DFT results

compound, functional, remark, result
Pm-3m LaAlO3(100) on Pmc21 AlGaN2(100) [wurtzite (11-20)], r2SCAN+rVV10, -, work of interfacial separation 3.03 J/m2; shortest interatomic distance across the interface 1.84 Å; dipole potential step across the interface -1.50 eV
film of fcc Al(111) on rhombohedral RbLuO₂(101̄4), r2SCAN+rVV10, -, shortest interatomic distance across the interface 1.81 Å; dipole potential step across the interface 2.91 eV
cubic perovskite barium bismuthate, DFT-r2SCAN, -, net magnetization 0.00 μ_B/atom
Cu/Si(001) Schottky junction, DFT-r2SCAN, -, interface energy per unit area 0.947 J/m2
cubic Ge(100) grown on cubic YN(100), r2SCAN+rVV10 with HSE06 band edges, -, VBO (Ge relative to YN) 1.42 eV; CBO (Ge relative to YN) 1.02 eV
film of cubic MgPd(100) on α-Zn₂SiO₄(112̄0), r2SCAN+rVV10, this method failed a lab check: work of separation, work of interfacial separation 1.94 J/m2
film of tetragonal Ta₄N₅(001) on cubic SrS(100), r2SCAN+rVV10, -, shortest interatomic distance across the interface 2.76 Å; dipole potential step across the interface 0.615 eV
orthorhombic Pb₃O₄(100) grown on rhombohedral SrCN₂(011̄2), r2SCAN+rVV10 with HSE06 band edges, -, VBO (Pb₃O₄ relative to SrCN₂) -0.537 eV; CBO (Pb₃O₄ relative to SrCN₂) -3.20 eV
tetragonal Sr₃SiO₅(110) grown on orthorhombic SrCO₃(101), r2SCAN+rVV10 with HSE06 band edges, -, VBO (Sr₃SiO₅ relative to SrCO₃) 3.02 eV; CBO (Sr₃SiO₅ relative to SrCO₃) 2.23 eV
"P-421m BaSe3(100) on P-3m1 MgI2(0001), fit 2", r2SCAN+rVV10, -, work of interfacial separation 0.201 J/m2; shortest interatomic distance across the interface 3.70 Å; dipole potential step across the interface 0.221 eV
2D heterostructure antimonene/GaGeTe, HSE06 with r2SCAN's spin-orbit shift, -, calculated band gap Eg of GaGeTe 1.58 eV; calculated band gap Eg of antimonene 1.47 eV
calcite-type gallium borate, DFT-HSE06, -, calculated lowest direct bandgap 6.26 eV; calculated energy gap including spin-orbit interaction 6.25 eV